DFT results

sinoite (disilicon dinitride oxide), iron substitutional on silicon, in its lowest form at each charge
functional: DFT-r2SCAN
remark: the supercell may bias an open shell's anisotropy; not checked against measurements
lowest diagonal component of the elastic dipole tensor in its principal axes, for charge state -2 and a Fermi level at the valence band edge (positive if it swells the crystal): 8.9 eV
intermediate principal double-force moment of the defect (elastic dipole, positive = expansive), charge -2, Fermi level at the top of the valence band: 15.0 eV
largest elastic dipole eigenvalue at charge -2, Fermi energy at the valence-band maximum (positive if the lattice expands): 18.8 eV

gaseous InMe2(OPh)
functional: PBE0-D3(BJ)
permanent electric dipole moment: 3.75 D
energy of the highest occupied molecular orbital: -5.89 eV
theoretical ε_LUMO − ε_HOMO: 4.77 eV
vibrational zero-point energy: 434.2 kJ/mol
standard absolute molar entropy, 298 K: 473 J/(mol K)
harmonic IR peak position of the most intense band: 1317 cm^-1

rearranged form of amorphous SiO2 with OH, recoil ejection of O from the surface, kick along the outward normal to the O atom, which has 2 O-Si bonds to the surface and lies 1.59 Å below the highest atom, 1.45 nm² cell at 0 K, one trajectory after a recoil of 12.58 eV
functional: r²SCAN molecular dynamics
remark: a learned potential made the glass
potential energy change at 4.5 fs: 2.10 eV
potential energy change at 9.73 fs: 5.67 eV
potential energy change at 15.32 fs: 7.82 eV
potential energy change at 23.79 fs: 8.91 eV
potential energy change at 32.79 fs: 9.71 eV
potential energy change at 44.79 fs: 10.20 eV

amorphous InGaZnO4 of low density (4.75 g/cm³), Ga atom (bonded to 4 O at 1.80 to 1.86 Å), defect-free, quenched sample 6
functional: LAK on r²SCAN geometries
remark: such values missed their lab check; a learned potential made the glass
⁷¹Ga C_Q: 15.3 MHz

a 3-atom Rh cluster on bare MgO(100), unreacted with the surface
functional: DFT-PBEsol
remark: the same calculation in r2SCAN+rVV10 missed its lab check
energy of the heaped or upright form less the flat-lying form: -0.56 eV

gas-phase dissociative electron attachment e⁻ + GaH2(NMe2) → GaH2⁻ + NMe2
functional: B2GP-PLYP-D3(BJ)//ωB97X-D3(BJ)
remark: not checked against measurements
thermochemical threshold Eth(0 K): 2.45 eV

amorphous multicomponent oxide with In, Ga and Zn cations in a mole ratio of 5:1:3, 12 O atoms (those within 4 Å of the defect) at an O vacancy holding one H (charge -1; as H on metal; the missing O was bonded to 2 In, 1 Ga and 1 Zn; nearest metals Ga at 2.0 Å, In at 2.2 Å, In at 2.2 Å, Zn at 2.3 Å and In at 3.4 Å)
functional: DFT-r2SCAN
remark: not checked against measurements; a learned potential made the glass; it may ionize in a larger cell; metals trap two of the electrons, and in HSE06 such forms are almost never as stable as charge +1; without the cell's charged background, about 0.2 eV higher per unit of positive charge
average initial-state O 1s core-level binding energy shift relative to the same atoms in the defect-free structure: -0.17 eV

β-trisilicon tetranitride, oxygen interstitial, net spin 1 μB at charge -1 and 0 μB at charge -2
functional: DD-r²SCAN
remark: one charge is never the lowest (negative U); such values missed their lab check
vertical transition energy for radiative electron capture, initial charge state -1: 1.72 eV
vertical excitation energy from the defect level to the CBM, initial charge state -2: 5.30 eV
vertical emission energy for radiative capture of a hole by the defect in charge state -2: 1.65 eV
vertical absorption energy for exciting a valence band electron to the defect at charge -1: 5.23 eV

sp²-bonded a-BN, reaction B-N + HF → B-F + H-N of one molecule with one B-N bond, at one 1.42 Å bond picked as typical, with the attacked B bonded to 3 N, and the leaving N to 3 B at angles of 102° and 115° to the bond
functional: rev-vdW-DF2 on r²SCAN+rVV10 geometries
remark: the same calculation in r2SCAN+rVV10 missed its lab check on reaction energies; the glass is a bond-switching model; the molecule splits at another bond first; the attacked bond doesn't fully break
overall reaction energy from the free gas molecule and guest-free glass to the product (negative if downhill): -0.70 eV

an O vacancy near the interface of Hf0.5Zr0.5O2/SiO2 on Si(001), 0.4 Å into the amorphous SiO2 from interface 3, the second interface of SiO2 with Hf0.5Zr0.5O2, at a site bonded to 1 Hf + 1 Si + 1 Zr
functional: DFT-r2SCAN
remark: one site in one model; one charge is only metastable; not converged with the cell's size; the same calculation in HSE06 missed its lab check
E(+2/0) − EV, with EV of Si: -0.46 eV
E(+1/0) − EV, with EV of Si: -1.41 eV

NH2NH* dissociation to NHNH* + H* at the (211) surface of iridium
functional: harmonic transition-state theory on rev-vdW-DF2
remark: this method missed its lab check on barriers
200 °C forward rate constant, log10(k/s⁻¹): 7.8
300 °C forward rate constant, log10(k/s⁻¹): 8.9
400 °C forward rate constant, log10(k/s⁻¹): 9.6
log₁₀(k_−1/s⁻¹), reverse step, per site with θ = 1 for each reacting adsorbate, T = 300 °C: 1.5

gaseous AlF2(NH2), name: amidodifluoroaluminium
functional: B2GP-PLYP-D3(BJ)//ωB97X-D3(BJ)
remark: not checked against measurements
adiabatic ionization energy: 10.15 eV
EA_ad: 0.25 eV
VDE of the anion: 1.26 eV

amorphous In-Ga-Zn oxide (In:Ga:Zn = 2:2:1), Zn atom (bonded to 4 O; 3.38 Å from the defect) at interstitial H (charge +1; as a hydroxyl; nearest metals Zn at 2.3 Å, Zn at 2.5 Å, In at 2.7 Å, Ga at 2.9 Å and Ga at 3.0 Å)
functional: HSE06 on r²SCAN geometries
remark: such values missed their lab check; a learned potential made the glass; includes a lasting rearrangement of the glass
C_Q(⁶⁷Zn): 17.9 MHz

lone Au atom on a substrate-free h-BN monolayer with a four-atom hole left by taking out one B and its three nearest neighbours
functional: HSE06+rVV10 on r²SCAN+rVV10 geometries
remark: not checked against measurements; leaving the opening costs more
through-sheet diffusion barrier from where the atom lands: 0.07 eV

hydrogenated amorphous silicon, with 10% H (modelled as H12Si108), reaction Si-H + H2O → Si-OH + H2 of one molecule with one Si-H bond, at one 1.5 Å bond picked for a low transition state, with the attacked Si bonded to H at 1.50, Si at 2.30, Si at 2.32 and Si at 2.32 Å, and the leaving H to 1 Si
functional: rev-vdW-DF2 on r²SCAN+rVV10 geometries
remark: barely checked against measurements; a learned potential made the glass; some cells of the glass have a lower form; probably about 0.2 eV too low, to judge by coupled cluster on molecules
TS energy (relative to the isolated molecule and bare glass): 1.06 eV

H-passivated Si(111) (one H per top-layer Si) after substitution of Cl for H at 5.2 nm⁻², recoil ejection of Cl from the surface, kick along the outward normal to the Cl atom, which has 1 Cl-Si bond to the surface and is outermost, 1.15 nm² cell at 0 K, one trajectory after a recoil of 4.949 eV
functional: r²SCAN molecular dynamics
upward displacement of the Cl atom at 10.27 fs: 0.51 angstrom
upward displacement of the Cl atom at 22.85 fs: 1.03 angstrom
upward displacement of the Cl atom at 38.25 fs: 1.54 angstrom
upward displacement of the Cl atom at 58.05 fs: 2.03 angstrom
upward displacement of the Cl atom at 84.45 fs: 2.53 angstrom

CH3C(CH)OH adsorbed on Rh(111)
functional: rev-vdW-DF2
minimum adsorbate–surface C–Rh distance: 2.00 angstrom
minimum adsorbate–surface O–Rh distance: 2.26 angstrom
r_max(C–H), adsorbate-internal bonds: 1.12 angstrom
maximum C-C bond length within the adsorbate: 1.50 angstrom
r(C–O) within the adsorbate: 1.43 angstrom
r(O–H) within the adsorbate: 0.98 angstrom

tetragonal P4mm KNbO3(001) ferroelectric capacitor with Au(001) electrodes under short-circuit boundary conditions, 17 cation planes thick, ending in KO, fcc Au strained to fit the film, abrupt single-domain model, at the interface that the polarization points toward
functional: r²SCAN+rVV10
remark: not checked against measurements
interlayer spacing between the last cation layer of the film and the first electrode layer: 2.78 angstrom
interface-plane rumpling on the electrode side: 0.38 angstrom
total Bader charge in the interface-side half of the electrode slab: 0.40 e/nm²
mean Bader charge on the outermost oxygen atoms of the film: -1.14 e
height of the film's outermost O atom relative to its last cation plane: 0.08 angstrom

tetragonal strontium titanium oxide, oxygen–titanium divacancy, charge -1, spin 1/2, on the O site with 4 Sr and 2 Ti at a mean 2.49 Å, about C1 symmetry, nucleus: Ti with 6 O at 1.85 to 2.08 Å, 3.94 Å from the atom with the most spin
functional: PBEsol on HSE06 geometries
remark: this charge is never the stable one; some of the distortion may be the host's own
A_iso(⁴⁷Ti): 1.00 MHz
dipolar hyperfine constant T for ⁴⁷Ti (A∥ = a_iso + 2T): -0.15 MHz
⁴⁷Ti QCC: 7.21 MHz
∫(ρ↑ − ρ↓) dV over the atom's Voronoi cell: -0.006 electrons

tetragonal BaTiO3 (space group P4mm), Ga on Ba's site
functional: DFT-HSE06
remark: the perfect host is probably unstable at 0 K; the host's gap is unsure; this method missed its lab check
transition level ε(-/+) measured from the VBM: 2.90 eV
transition level ε(-/+) measured down from the CBM: 0.47 eV

adsorbate-free Mo(110), adsorbed product of the step RuCp2 → Ru(C5H5)* + C5H5*, coverage 0.89 per nm²
functional: r²SCAN on r²SCAN+rVV10 geometries
remark: the product may have lower forms
work function Φ of the adsorbate/substrate system: 3.87 eV

amorphous multicomponent oxide with In, Ga and Zn cations in a mole ratio of 3:2:1, In atom (with a share of the trapped electrons; neighbours O at 2.13, 2.20, 2.22, 2.28 and 2.59 Å; nearest metal In at 2.87 Å; 2.07 Å from the defect) at an O vacancy (charge 0; the missing O was bonded to 2 In and 2 Ga; nearest metals In at 2.1 Å, In at 2.1 Å, Ga at 2.1 Å, Ga at 2.4 Å and In at 3.5 Å)
functional: DFT-r2SCAN
remark: a learned potential made the glass
sphere-projected s population difference for the same atom (defective minus defect-free): 0.11

cubic elemental iron (Fe) (space group #229), N bound to a monovacancy, ferromagnetic, N next to 5 Fe, including the vacancy's formation, N taken from NH3 with release of H2
functional: PBEsol on rescaled RPBE geometries
remark: not checked against measurements
solution energy without ZPE correction: 2.45 eV
E_sol incl. RPBE ZPE: 2.04 eV

polar orthorhombic (Pca21) HfO2 with La on 6.25% of the cation sites, Ce on 3.12% of the cation sites and compensating vacancies on 1.56% of the O sites, stress-free, one quasi-random Hf29La2CeO63 cell
functional: DFT (LDA)
remark: not checked against measurements
average high-frequency dielectric constant ε∞: 5.23

clean ruthenium (0001) surface, reaction [C2H5O]* + MoCl5 → Cl* + [C2H5O]MoCl4 at a full inhibitor layer of ethanol (bound by EtOH → C2H5O* + ½ H2; 5.7 per nm²), 1.57 nm² cell, gas at 10 Pa
functional: transition-state theory on r²SCAN+rVV10
remark: not checked against measurements; a lower path may exist; from a constrained structure, not a true saddle; the products lie above the transition state; the top may be a constrained point on the way into the layer; with estimated vibrations
lg of the reactive collision probability at the surface at 400 °C: 0.0

gaseous NHiPr, name: isopropylaminyl radical
functional: binary-encounter-Bethe (BEB) theory on Hartree-Fock orbitals with an ωB97M-V threshold
remark: not checked against measurements; its ionization threshold is unsure
electron energy at the peak of the ionisation cross section: 79 eV

amorphous In-Zn-O with In:Zn = 1:5, Zn atom (bonded to 4 O at 1.91 to 2.11 Å) (the higher in coupling of 2 such), defect-free, quenched sample 2
functional: r²SCAN with semicore states
remark: such values missed their lab check; a learned potential made the glass; the sign means little, as η is near 1
C_Q(⁶⁷Zn): -19.8 MHz

Si0.5Ge0.5(100) with Si–OH and Ge–H on every dimer, alternating sides along the dimer row, O atom (bonded to 2 Si of the surface; accepting an H bond from O) of reacted H2O2 (split into O (on Si), OH (on Si) and H2O (with OH from the slab, with no bond to the surface)), coverage 0.82 per nm²
functional: r²SCAN on r²SCAN+rVV10 geometries
remark: one random arrangement of the alloy; other products may be lower
O Bader charge (ground state): -1.65 e
q_Bader(O) with the core hole (hole charge included): -0.98 e
number of electrons gained by the adsorbate on core-hole formation from Bader analysis, which overestimates the charge transfer: 0.31

a free-standing (112) film of 8 cation layers cut from tetragonal (P42/nmc) HfO2, indexed on a 3.6 × 3.6 × 5.2 Å cell, with 3 HF taken up on each face per 36 Å² cell
functional: r²SCAN+rVV10
remark: not checked against measurements; it may have no barrier to the lower form; only metastable
avg. bond length of surface F (bound to 1 cation): 1.99 angstrom
⟨q_Bader⟩ for surface F coordinated by 1 cation: -0.74 e
average bond length of 2-fold coordinated surface F: 2.17 angstrom
mean Bader charge of 2-coordinate fluorine at the surface: -0.77 e
average bond length of 3-fold coordinated surface O: 2.06 angstrom
mean Bader charge of 3-coordinate oxygen at the surface: -1.29 e

amorphous multicomponent oxide with In, Ga and Zn cations in a mole ratio of 2:1:1, In atom (with a share of the trapped electrons; neighbours O at 2.13, 2.24, 2.27 and 2.35 Å; nearest metal Zn at 2.73 Å; 3.96 Å from the defect) at interstitial H (charge -1; as a hydroxyl; nearest metals Ga at 2.4 Å, In at 2.7 Å, In at 2.9 Å, Zn at 2.9 Å and In at 3.1 Å)
functional: HSE06 ΔSCF on r²SCAN geometries
remark: not checked against measurements; a learned potential made the glass; the structure isn't a minimum in HSE06; it may ionize in a larger cell; metals trap two of the electrons, and in HSE06 such forms are almost never as stable as charge +1; includes a lasting rearrangement of the glass; without the cell's charged background, about 0.2 eV higher per unit of positive charge
In 3d XPS binding energy shift vs. the mean over In atoms in the defect-free film: -0.66 eV

AlN(0001), with NH2 on three in four of the top Al atoms and NH3 on the rest, carrying the product of N-H* + MoF6 → N-MoF5* + HF, reaction MoF5* + H2 → MoHF4* + HF, 1.00 nm² cell
functional: r²SCAN+rVV10
remark: not checked against measurements; a lower path may exist; the polar slab has an unscreened field; the precursor's own reaction is doubtful; the reference surface relaxed to a lower form
reaction barrier from the adsorbed state: 1.23 eV
saddle-point energy relative to the isolated reactants: 1.14 eV

bare W(110), reaction Hf(OtBu)4 → Hf(OtBu)3* + OtBu* (Hf(OtBu)4 = tetrakis(tert-butoxo)hafnium) at a full inhibitor layer of butylphosphonic acid (bound by BuPO3H2 → PC4H10O3* + ½ H2; 5.4 per nm²), less one molecule per cell,, 1.48 nm² cell, gas at 10 Pa
functional: transition-state theory on r²SCAN+rVV10
remark: not checked against measurements; a surface atom is drawn up, over an unknown barrier; from a constrained structure, not a true saddle; the final products' energy is unknown; the inhibitors move aside, over an unknown barrier; the reference layer relaxed to a lower form; with estimated vibrations
log10 of the net rate per site in s⁻¹ at 150 °C, for this reaction in the absence of competing ones: -120.0
log10 of the net rate per site in s⁻¹ at 250 °C, for this reaction in the absence of competing ones: -98.5
log10 of the net rate per site in s⁻¹ at 350 °C, for this reaction in the absence of competing ones: -83.8